First-principles data

When a magnesium-on-praseodymium substitution (Mg_{Pr}) in cubic PrNaTe2 [Fd-3m, cubic] is calculated with r2SCAN+rVV10 with HSE06 band edges (remark: further charges may be stable), the N_unpaired (excluding 4f, q = 0) is 1 and the N_unpaired (excluding 4f, q = -1) is 0.00. We ran r2SCAN with HSE06 band edges on a germanium-on-sulfur antisite (Ge_{S}) in olivine-type Mg2GeS4 (8d: 0.17, 0.52, 0.25) and found that its zero-phonon energy for hole capture at a centre of charge 0 is 1.90 eV, its lattice relaxation energy for hole capture by the 0 charge state is 0.95 eV, its ⟨ħω⟩ (h⁺ capture, initial q = 0) is 20 meV, its S (Huang–Rhys, lower bound) for h⁺ capture at q = 0 is 48.0, its classical energy barrier for hole capture by multiphonon emission at charge 0 is 0.24 eV and its photoluminescence peak energy for radiative recombination of a valence-band hole with the defect in charge state 0 is 0.96 eV. We ran r2SCAN+rVV10 with HSE06 band edges on Mg on In's site in InGaS3 [Cmc21] (remark: further charges may be stable) and found that its ZPL (e⁻ capture at q = 0) is 2.16 eV, its Franck–Condon shift for electron capture at charge 0 is 0.51 eV, its average vibrational quantum for electron capture by a centre of charge 0 is 28 meV, its lower bound to the Huang-Rhys S factor for electron capture at a centre in charge state 0 is 18.2, its classical barrier for nonradiative electron capture in the 0 charge state is 1.34 eV and its E_em (radiative e⁻ capture, initial charge 0) is 1.65 eV. We ran r2SCAN+rVV10 with HSE06 band edges on the zinc self-interstitial (Zn_{i}) in leiteite zinc metaarsenite (in the growth environment that most promotes this defect) (remark: further charges may be stable) and found that its formation energy at the VBM for charge state +2 is -1.92 eV, its formation energy at the VBM for charge state +1 is 1.46 eV and its formation energy at the VBM for charge state 0 is 3.60 eV. When the (111) surface of Ni2MnAl [Fm-3m] (ending in half a plane of Ni over Al and, on the other side, ending in half a plane of Ni over Mn) is calculated with r2SCAN, the avg. surface energy γ_s is 2.23 J/m2 and the directionally averaged mean tensile surface stress f is 2.2 N/m. We ran r2SCAN+rVV10 on the orthorhombic CdSb2(110) surface [Pna21, orthorhombic] (Cd termination above CdSb2) and found that its direction-averaged surface stress (tensile positive) is 0.2 N/m. When tetragonal HoTbO2Br2 [P4mm, tetragonal] is calculated with r2SCAN+rVV10, the E_form is -3.31 eV/atom. When a magnesium–vacancy defect pair (Mg_{Sc}–v_{Sc}) in cubic scandium(III) oxide [Ia-3, cubic] is calculated with HSE06 (remark: Mg_Sc–v_Sc(-4) may not be converged), the E_b ((Mg_{Sc}-v_{Sc})^{4-} from Mg_{Sc}^{-} + v_{Sc}^{3-}, isolated defects minus complex) is -0.84 eV. We ran r2SCAN with HSE06 band edges on N vacancy in Li2CN2 [I4/mmm] and found that its (0/+) charge transition level above the VBM is 3.67 eV, its (0/+) charge transition level below the CBM is 1.23 eV, its (−/0) charge transition level above the VBM is 4.71 eV and its (−/0) charge transition level below the CBM is 0.18 eV. We ran r2SCAN on a random solid solution of Mo0.767W0.233C [P-6m2, hexagonal] and found that its E_form is -0.16 eV/atom. When the hexagonal GaZnGd(10-12) surface [P63/mmc, hexagonal] (ZnGa termination above 2 Gd) is calculated with r2SCAN, the WF is 3.60 eV. We ran r2SCAN with HSE06 band edges on a lithium-on-strontium substitution (Li_{Sr}) in trigonal Zn2Sr2O2SeS [P3m1, trigonal] (Wyckoff site 1b, x = 1/3, y = 2/3, z = 0.49) (remark: further charges may be stable) and found that its unpaired-spin count for q = 0 is 1 and its unpaired-spin count for q = -1 is 0.00.